DFT (r2SCAN) predicts that Li2CuNbS4 [P3_1] has a magnetization M of 0.00 Bohr magnetons per atom.

DFT (r2SCAN) gives RbBiO2 [C2/c] a volume per atom of 21.4 Å³ per atom.

DFT (r2SCAN) predicts that HfAuAl [P-62m] has a magnetization M of 0.00 Bohr magnetons per atom.

DFT (r2SCAN) predicts that Pd3CuH4 [Pm-3m] has a magnetization M of 0.00 Bohr magnetons per atom.

hybrid DFT (HSE06) predicts that NH4GaF3 [Fm-3m] has a theoretical direct gap Eg^dir of 5.47 eV.

DFT (r2SCAN) gives InGa3Se6 [P1] a volume per atom of 26.7 Å³ per atom.

DFT (r2SCAN) predicts that Ti3RhN [P4/mmm] has a ρ_calc of 6.57 g cm⁻³, an energy of cohesion of 6.02 eV atom⁻¹ and a Fermi-level density of states of 0.476 per eV per atom.

hybrid DFT (HSE06) gives AsTeBr [C2/m] a theoretical Eg of 0.79 eV.

DFT (r2SCAN) gives Sr3Cu2O6 [I4/mmm] a volume per atom of 13.3 Å³ per atom.

r2SCAN with independent particles and HSE06's gap gives Cs3PO4 [Imm2] (gap: HSE06, wavelength: 589, thickness: 500) an ε∞ (IPA) of 2.73.

r2SCAN+rVV10 gives Li2SeCl6 [C2] a magnetization M of 0.00 Bohr magnetons per atom.

an independent-particle absorption spectrum (r2SCAN+rVV10, shifted to HSE06's gap) predicts that Ba2CdI3Br3 [P31m] (gap: HSE06, wavelength: 589, thickness: 500) has an Abbe number (νd) of 13.1.

DFT (r2SCAN) predicts that AuSb9 [R3m] has a volume per atom of 28.9 Å³ per atom.

DFT (r2SCAN) predicts that KNa(NO2)2 [Fddd] has a maximum zone-center phonon frequency without the nonanalytic correction of 1363 cm^-1, a strongest IR peak wavenumber of 1256 cm^-1, a strongest IR peak intensity normalized to the sum of all IR intensities of 75 %, an integrated molar absorption coefficient of the strongest IR line of 1818 km/mol per formula unit and a volume-normalised total infrared band strength of 19.63 km/mol per Å³.

DFT (r2SCAN) gives MgHgPb [I4mm] a volume per atom of 24.3 Å³ per atom.

hybrid DFT (HSE06) predicts that SnCl3 [P31c] has a theoretical direct gap Eg^dir of 3.27 eV.

DFT (r2SCAN) gives UBC [Cmcm] a ΔEf of -0.52 eV atom⁻¹.

DFT (r2SCAN) gives Rb2Li2HfSe4 [P42/mcm] a theoretical direct gap Eg^dir of 2.98 eV.

DFT (r2SCAN) gives Li2MgCd3 [Cmmm] a ρ_calc of 5.48 g cm⁻³, an energy of cohesion of 1.55 eV atom⁻¹ and a Fermi-level density of states of 0.292 per eV per atom.

DFT (r2SCAN) predicts that SrC4O4 [I4/mcm] has a magnetization M of 0.00 Bohr magnetons per atom.

r2SCAN+rVV10 gives Li6Ba2Au [Cmcm] (remark: the magnetic order is undecided) a magnetization M of 0.02 Bohr magnetons per atom.

DFT (r2SCAN) predicts that CsN3·H2O [Pnma] has a maximum zone-center phonon frequency without the nonanalytic correction of 3416 cm^-1, a dominant Raman peak position (120–400 cm⁻¹ window) of 128 cm^-1, a Raman efficiency of the most intense line between 120 and 400 cm⁻¹ of 212.7 10⁻⁹ per cm and steradian, a total Raman efficiency S_tot in the 120–400 cm⁻¹ window without LO lines of 328.8 10⁻⁹ per cm and steradian and an integrated intensity of the strongest Raman peak between 120 and 400 cm⁻¹ relative to the whole spectrum of 19 %.

DFT (r2SCAN) gives GaGeS [R-3m] a me* of 0.19 m0.

DFT (r2SCAN) gives KAsH2 [C2] a Debye velocity vD of 1.98 km/s, a highest acoustic velocity v_max over all propagation directions of 3.60 km/s, a slowest speed of sound in any crystal direction of 1.39 km/s, a longitudinal acoustic impedance of the polycrystalline aggregate of 7.1 MRayl and a Cahill–Watson–Pohl κL,min at room temperature of 0.47 W/mK.